First-principles data

an O vacancy with added 2 H near the interface of amorphous ZrO2 on amorphous Al2O3, 0.1 Å into the amorphous Al2O3 from interface 1 by r²SCAN (remark: one site in one model; a metastable level in HSE06; a nearby site is lower; a lower state of another sort isn't counted; the same calculation in HSE06 missed its lab check) → trap energy E_T − E_V for the +2/+1 transition, with respect to the a-ZrO2 valence band 3.42 eV